Computed values

With DFT (r2SCAN), we obtain for Li6HfZr2N6 [P-31m] an elastic shear modulus of 124 GPa and a modulus of elasticity of 289 GPa. With r2SCAN+rVV10, we obtain for digallium pentatelluride (Ga2Te5) [C2/m] an elastic shear modulus of 14 GPa and a modulus of elasticity of 35 GPa. With DFT (r2SCAN), we obtain for Na2O2·8H2O [C2/c] an elastic shear modulus of 12 GPa and a modulus of elasticity of 31 GPa. Calculations on YPt8 [I4/mmm] with DFT (r2SCAN) yield an elastic shear modulus of 76 GPa and a modulus of elasticity of 205 GPa. Calculations on C4H10ONBr [P21/c] with r2SCAN+rVV10 yield an elastic shear modulus of 7 GPa and a modulus of elasticity of 18 GPa. With DFT (r2SCAN), we obtain for Bi16Sc15TaO48 [R3] an elastic shear modulus of 46 GPa and a modulus of elasticity of 117 GPa. With DFT (r2SCAN), we obtain for Ta11V4 [P42/mnm] an elastic shear modulus of 68 GPa and a modulus of elasticity of 184 GPa. With r2SCAN+U+rVV10, we obtain for alpha-CuV2O6 [P-1] an elastic shear modulus of 50 GPa and a modulus of elasticity of 129 GPa. Calculations on MgCdGe [P-62m] with DFT (r2SCAN) yield an elastic shear modulus of 19 GPa and a modulus of elasticity of 52 GPa. Calculations on YZr5N4 [C2/m] with DFT (r2SCAN) yield an elastic shear modulus of 104 GPa and a modulus of elasticity of 262 GPa. Calculations on Hf2ZrO [Cc] with r2SCAN+rVV10 yield an elastic shear modulus of 80 GPa and a modulus of elasticity of 205 GPa. Calculations on Ni2Ir [I4/mmm] with DFT (r2SCAN) yield an elastic shear modulus of 122 GPa and a modulus of elasticity of 314 GPa.